Q: What does PBE give for YSc2AlN4 (P4mm)?
A: The lowest zone-centre optic mode frequency (negative when imaginary) is -224.1 cm-1.

Task: estimate the PBE result for ordered AlP0.75As0.25 (#115) ((001) biaxial strain, ε = +0.75%).
Answer: lowest zone-centre optic mode frequency (negative when imaginary) 97.33 cm-1, ε_∞ (isotropic average) 8.510 and isotropically averaged refractive index n(λ → ∞) 2.917

Q: What does PBE give for TiSiC2 (#186)?
A: The formation enthalpy is -0.12 eV/atom.

Task: estimate the PET-OMat-S (machine-learned potential) result for InAlSe3 (P63/mmc) (on the lattice of InAlS3).
Answer: C11 142.6 GPa, C12 143.8 GPa, C13 85.94 GPa, C33 216.4 GPa and C44 44.65 GPa

Task: estimate the r²SCAN result for In4NPAs2 (R3m).
Answer: density of electronic states g(E) within roughly 0.2 eV on either side of the Fermi level 0.078 states/eV per atom

Task: estimate the PBEsol result for a sheet of Lu2CNIBr (remark: doubtful).
Answer: work function φ 4.59 eV

Task: estimate the PBE result for ordered Zr0.5Ti0.5Si2 (#22) (uniaxial strain ε = -0.8% along [010]).
Answer: V/N 15.4 Å3/atom

Task: estimate the rev-vdW-DF2 result for ordered MoSTe0.5Se0.5 (#156) (uniaxial strain ε = -1% along [11-20]).
Answer: V/N 20.0 Å3/atom